Calculated properties

- CuCdRhF<sub>6</sub> in P4<sub>2</sub>nm, tetragonal: r2SCAN with spin–orbit coupling valence spin splitting 9 meV, conduction spin splitting 0.00 meV, conduction spin splitting coefficient α 0.06 eV Å
- Te<sub>2</sub>Br in Pnma, orthorhombic: r2SCAN with spin–orbit coupling valence spin splitting 0.00 meV, valence spin splitting coefficient α 0.00 eV Å, conduction spin splitting 0.00 meV, conduction spin splitting coefficient α 0.00 eV Å
- Rb<sub>2</sub>CaCdP<sub>2</sub> in Ibam, orthorhombic: r2SCAN with spin–orbit coupling valence spin splitting 0.00 meV, valence spin splitting coefficient α 0.00 eV Å, conduction spin splitting 0.00 meV, conduction spin splitting coefficient α 0.00 eV Å
- C<sub>13</sub>H<sub>14</sub>O<sub>4</sub> in P-1, triclinic: r2SCAN with spin–orbit coupling valence spin splitting 0.00 meV, valence spin splitting coefficient α 0.00 eV Å, conduction spin splitting 0.00 meV, conduction spin splitting coefficient α 0.00 eV Å